According to PBE+U, Cr3Mn3O8 (space group P-1, no. 2) has a net magnetization of 0.1 μ_B/atom.
According to GGA-PBE, Fe4PtNi2 (space group R-3m) (on the lattice of Fe4CoNi2) has a net magnetization of 1.8 μ_B/atom.
According to AM05, orthorhombic yttrium chromite (spins alternating (001) planes) has a net magnetization of 0.0 μ_B/atom.
According to GGA-PBE, WTi2VO8 (space group C222, no. 21) (+3.6% uniaxial strain along [010], other dimensions held) has a net magnetization of 0.2 μ_B/atom.
According to r²SCAN, La2Ru3Fe3Si4 (space group P2/m, no. 10) (-1.5% uniaxial strain along [010], other dimensions held) has a net magnetization of 0.4 μ_B/atom.
According to GGA-PBEsol, MnFeNi6 (space group P4/mmm, no. 123) has a net magnetization of 1.2 μ_B/atom.
According to GGA-PBEsol, hexagonal cesium chromium trichloride (space group P6_3/mmc, no. 194) (spins ferromagnetic) has a net magnetization of 0.8 μ_B/atom.
In the lab, unstrained Fe4N (Pm-3m) shows a saturation moment per atom of 1.8 μB. According to revPBE, Fe4N (space group Pm-3m) (-0.5% uniaxial strain along [001]) has a net magnetization of 1.7 μ_B/atom.